amorphous HfO2 on amorphous In3GaZn2O8, Hf atom (bonded to 6 O at 2.04 to 2.20 Å; 2.4 Å from the defect's centre; 1.3 Å into the amorphous HfO2 from the interface) at an O vacancy (charge 0; 0.7 Å into the amorphous In3GaZn2O8 from the interface) in a stack
functional: HSE06 hybrid DFT
remark: one small model of the interface
ground-state intrinsic atomic orbital charge q_IAO of Hf: 1.47 e

amorphous HfO₂ on an amorphous InGa₃Zn₂O₈ substrate, Hf atom (bonded to 1 F at 1.95 Å and 5 O at 1.98 to 2.40 Å; bonded to the added F; 0.6 Å into the amorphous HfO2 from the interface) at an O vacancy with added 2 F (charge 0; 1.4 Å into the amorphous InGa3Zn2O8 from the interface) in a stack
functional: HSE06 hybrid DFT
remark: one small model of the interface; includes a wider rearrangement of the stack
ground-state intrinsic atomic orbital charge q_IAO of Hf: 1.65 e

La-incorporated HfO₂/SiO₂ on Si(001), Hf atom (bonded to 5 O at 1.93 to 2.18 Å; 0.7 Å into the amorphous HfO2 from the SiO2/HfO2 interface nearest the channel's upper face) in a stack
functional: HSE06 hybrid DFT
remark: one small model of the interface
ground-state intrinsic atomic orbital charge q_IAO of Hf: 1.63 e